Calculated properties

formula	case	theory	remark	¹⁷O C_Q [MHz]
melt-quenched amorphous InGaZnO₄ (quench rate 270 K/ps)	O atom (bonded to 1 In, 1 Ga and 1 Zn; 3.34 Å from the defect) at interstitial H (charge +1; as a hydroxyl; nearest metals In at 2.4 Å, In at 2.6 Å, Zn at 2.8 Å, Zn at 2.8 Å and Ga at 2.8 Å)	LAK on r2SCAN geometries	such values missed their lab check; a learned potential made the glass	5.13